monoclinic Gd3RbNa2S6 (C2/m, #12) by PBEsol (remark: without LO-TO splitting) → highest zone-center phonon frequency 271 cm-1
tetragonal RuPt (P4/mmm, #123), with the lattice vectors of CoPt by LDA (remark: without LO-TO splitting) → highest zone-center phonon frequency 288 cm-1
Sc7AlN8 (P4/mmm) by PET-OMAD-S (machine-learned potential) (remark: without LO-TO splitting) → highest zone-center phonon frequency 769 cm-1
orthorhombic silver thiophosphate (Pmn2_1, #31), (001) biaxial strain, ε = +1.5% by HISS (remark: without LO-TO splitting) → highest zone-center phonon frequency 570 cm-1